1. Pd3Cu (space group Cmmm), +1.6% biaxial strain in the (001) plane: DFT (PBEsol) (remark: doubtful) energy relative to the unstrained cell 6.666 meV/atom